Computed values

m-O2Zr, carbon–vacancy defect pair (C_O–V_O), charge -1, spin 1/2, on the O site with 4 Zr at a mean 2.21 Å and the O site with 3 Zr at a mean 2.09 Å, about C1 symmetry, nucleus: Zr with 7 O at 2.06 to 2.28 Å, 3.39 Å from the atom with the most spin by DD-PBE0 on HSE06 geometries (remark: hardly checked against measurements for such a metal; the orbital term is left out, and may be large; the isotropic part lacks core polarization) => ⁹¹Zr anisotropic hyperfine coupling constant b (A∥ = a + 2b) -0.46 MHz